Calculated properties

## La4GaAl (space group C2/m)
DFT-r2SCAN results
quadrupole coupling size (Al): 7.71 MHz
highest NQR line (Al): 2.25 MHz

## CrRuZn (space group I4mm)
r2SCAN with spin–orbit coupling results
magnetic anisotropy constant: 0.54 MJ/m³

## RbSnIO6 (space group P6322)
DFT-r2SCAN results
rms displacement at 298 K (Rb, c): 0.111 Å
rms displacement at 298 K (Rb, perpendicular to c): 0.143 Å
rms displacement at 298 K (Sn, c): 0.112 Å
rms displacement at 298 K (Sn, perpendicular to c): 0.072 Å
rms displacement at 298 K (I, c): 0.100 Å
rms displacement at 298 K (I, perpendicular to c): 0.070 Å

## La10RuAl3 (space group P63/mmc)
DFT-r2SCAN results
electrons outside the atoms per formula unit: 0.22

## Y2CoFeO6 (space group C2/m)
r2SCAN+U results
effective density of valence states at 300 K: 3e+19 per cm³
distance to the next valence band of its spin: 0.28 eV
distance to the valence top of the other spin: 0.34 eV

## NbIr5Al4 (space group P4/mmm)
DFT-r2SCAN results
field gradient Vzz (Nb): 0.52 ×10²¹ V/m²
quadrupole coupling size (Nb): 4.00 MHz
highest NQR line (Nb): 0.666 MHz

## stannous oxide (SnO) (space group P212121)
r2SCAN shifted to the HSE06 gap results
onset of direct absorption at 10 per μm: 2.39 eV

## phosphorene on MgAl2S4
r2SCAN+rVV10 results
interface dipole: 0.119 eV

## MnAu6In (space group C2/m)
r2SCAN with spin–orbit coupling results
magnetic anisotropy constant: 0.067 MJ/m³
magnetic anisotropy energy: 0.059 meV per magnetic atom

## MgSe2O7 (space group P-1), at 300 K
DFT-r2SCAN results
lattice thermal conductivity within one 100 nm grain (a): 2.4 W/(m K)
lattice thermal conductivity within one 100 nm grain (b): 1.9 W/(m K)
lattice thermal conductivity within one 100 nm grain (c): 1.4 W/(m K)

## glassy Si-N-O (40 at.% N and 20 at.% O, balance Si), substitutional carbon impurity at the nitrogen site (C_{N})
DFT-HSE06 results
remark: this method failed its lab check in oxides; a learned potential made the glass
standard deviation over sites of the transition level above valence band (+1/0): 0.54 eV
standard deviation over sites of the transition level above valence band (0/-1): 0.66 eV

## Ag3Au2Zn9 (space group C2/m)
DFT-r2SCAN results
field gradient Vzz (Au): 14.3 ×10²¹ V/m²
field gradient's asymmetry (Au): 0.04
quadrupole coupling size (Au): 189 MHz
highest NQR line (Au): 94.8 MHz

## NbMnAl (space group Imma)
r2SCAN with spin–orbit coupling results
orbital moments (spins along b, Mn): 0.003 μB
orbital moments (spins along c, Mn): 0.005 μB

## AcPd4H6 (space group P1)
DFT-r2SCAN results
lowest plasmon: 21.16 eV
width of hyperbolic range: 0.07 eV

## a-Sc0.9Ca0.1O1.45 on GaN
DFT-r2SCAN results
remark: a learned potential made the glass
insulator density: 3.624 g/cm³
insulator's optical permittivity: 4.092

## Ba4Zr3O10 (space group I4/mmm), oxygen interstitial (O_{i})
r2SCAN with HSE06 band edges results
remark: further charges may be stable
transition level above valence band (+2/0): 0.16 eV

## AgAuF5 (space group C2/c)
r2SCAN+rVV10 results
field gradient Vzz (Au): -17.1 ×10²¹ V/m²
field gradient's asymmetry (Au): 0.21
quadrupole coupling size (Au): 226 MHz
highest NQR line (Au): 114 MHz

## LaAuOTe (space group Cmme), 197Au Mössbauer spectroscopy
DFT-r2SCAN results
quadrupole splitting (Au): -3.03 mm/s
field gradient Vzz (Au): -28.0 ×10²¹ V/m²
field gradient's asymmetry (Au): 0.37

## CsSnPS4 (space group Pnma), positive charge carriers (holes)
HSE06 with spin–orbit coupling results
Seebeck coefficient at 600 K (doping 1e+18 per cm³): 668 μV/K
Seebeck coefficient at 600 K (doping 1e+19 per cm³): 470 μV/K
Seebeck coefficient at 600 K (doping 1e+20 per cm³): 270 μV/K
Seebeck coefficient at 600 K (doping 1e+21 per cm³): 67 μV/K

## Ir2ZrAl (space group I4/mmm), 193Ir Mössbauer spectroscopy
DFT-r2SCAN results
quadrupole splitting (Ir): 1.54 mm/s
field gradient Vzz (Ir): 10.0 ×10²¹ V/m²
field gradient's asymmetry (Ir): 0.00

## TlAg2AuBr6 (space group P1)
r2SCAN+rVV10 results
field gradient Vzz (Au): -3.52 ×10²¹ V/m²
field gradient's asymmetry (Au): 0.47
quadrupole coupling size (Au): 46.5 MHz
highest NQR line (Au): 24.1 MHz

## columbite-type magnesium niobate, substitutional tungsten impurity at the niobium site (W_{Nb}), in the growth that favours it most
r2SCAN with HSE06 band edges results
remark: further charges may be stable
formation energy with Fermi level in mid gap: -0.95 eV

## Ca3Pt2Ga3 (space group Cmcm)
DFT-r2SCAN results
field gradient Vzz (Pt): 15.1 ×10²¹ V/m²
field gradient's asymmetry (Pt): 0.12

## La2MnFe2 (space group C2/m)
DFT-r2SCAN results
Neel temperature: 435 K
mean field temperature: 869 K
Curie Weiss temperature: 471 K